Simulation summary

Calculations on VSiC2 (space group P63mc) with LAK yield a density of states within about 0.2 eV of the Fermi level of 0.439 states/eV per atom.